When orthorhombic LaMoO₃ (space group #62) (temperature: 300) is calculated with Boltzmann equation in r²SCAN+U (remark: without scattering by spins), the mean phonon thermal conductivity κph at 300 K calculated using r2SCAN with a Hubbard U correction is 5.19 W/(m·K), the lattice thermal conductivity along the least conductive direction at 300 K (BTE, r2SCAN+U) is 4.93 W/(m·K) and the κL,max/κL,min at 300 K from the r²SCAN+U phonon BTE is 1.09.